Simulation summary

Compound  Theory  Remark  Result
cadmium telluride (100) covered by nickel germanide (001)  r2SCAN+rVV10  this method failed a lab check: work of separation  work of separation 1.13 J/m^2
I-42d CuGaS2(110) on P-3m1 CaMg2As2(0001)  r2SCAN+rVV10  -  work of separation 0.85 J/m^2; shortest interatomic distance across the interface 2.37 Å; dipole-induced potential shift at the interface 1.82 eV
Ag(001) on MoN(0001) (δ-MoN structure)  r2SCAN+rVV10  -  work of separation 1.82 J/m^2; work of adhesion W_ad (at most 2γ_metal) 1.82 J/m^2; contact angle 66 °; interlayer distance at the interface 1.66 Å
lead selenide (100) covered by tetraindium tritelluride (010)  r2SCAN+rVV10  -  work of separation 0.28 J/m^2; shortest interatomic distance across the interface 3.22 Å; dipole-induced potential shift at the interface 0.33 eV